Within HSE06, a neutral vacant rubidium site (12-fold site) in NaRb5O2Te (space group P4/mmm) (36-atom cell, from the pure elements) (remark: doubtful: it includes the strain energy of another functional's geometry) is found to have a defect formation enthalpy ΔHf of 2.1 eV.

Within optB88-vdW, a neutral Al vacancy in Mg4AlSn (space group P4/mmm) (24-atom cell, from the pure elements) (remark: doubtful: it includes the strain energy of another functional's geometry) is found to have a defect formation enthalpy ΔHf of 0.9 eV.

A neutral vacant nickel site in hafnium nickel silicide Hf2NiSi2 (space group P4/mbm) (30-atom cell, from the pure elements) was studied in BEEF-vdW (remark: doubtful: it includes the strain energy of another functional's geometry), where its defect formation enthalpy ΔHf equals 2.9 eV.

Within PET-MAD-S 1.6 (machine-learned potential), a neutral mercury-on-zinc antisite (site 2 of 3) in Zn3Hg3SeTe5 (space group Pm) (24-atom cell, from the pure elements) is found to have a defect formation enthalpy ΔHf of 0.9 eV.

A neutral vacant sulfur site (next to 4 Ni) in nickel silver sulfide Ni6AgS8 (space group R-3) (30-atom cell, from the pure elements) was studied in MACE-MPA-0 (machine-learned potential), where its defect formation enthalpy ΔHf equals 0.6 eV.

A neutral O interstitial in AgHg2InS4 (space group I-42m) (32-atom cell, from the pure elements) was studied in MACE-MPA-0 (machine-learned potential) (remark: doubtful), where its defect formation enthalpy ΔHf equals -0.7 eV.

A neutral vacant barium site in intermetallic BaCaZn2Ga2 (space group P-3m1) (24-atom cell, from the pure elements) was studied in LDA+SOC, where its defect formation enthalpy ΔHf equals 3.0 eV.

Within LAK, a neutral vacant thallium site in sodium thallium indium sulfide Na2TlInS4 (space group P2/m) (32-atom cell, from the pure elements) (remark: doubtful: it includes the strain energy of another functional's geometry) is found to have a defect formation enthalpy ΔHf of 4.3 eV.

Neutral carbon in an interstitial position in niobium palladium antimonide Nb2Pd9Sb (space group P4/mmm) (24-atom cell, from the pure elements) was studied in r²SCAN-L (remark: doubtful: it includes the strain energy of another functional's geometry), where its defect formation enthalpy ΔHf equals 1.6 eV.

A neutral copper-on-tantalum antisite in intermetallic TaCu2Zn3 (space group P4/mmm) (24-atom cell, from the pure elements) was studied in GAM, where its defect formation enthalpy ΔHf equals 0.7 eV.

Within LDA, a neutral niobium-on-zirconium antisite in zirconium niobium carbide Zr2Nb2C3 (space group R-3m) (28-atom cell, from the pure elements) (remark: doubtful: it includes the strain energy of another functional's geometry) is found to have a defect formation enthalpy ΔHf of 0.5 eV.

A neutral In vacancy in ZrAuInSn (space group Pmmm) (32-atom cell, from the pure elements) was studied in r2SCAN, where its defect formation enthalpy ΔHf equals 0.3 eV.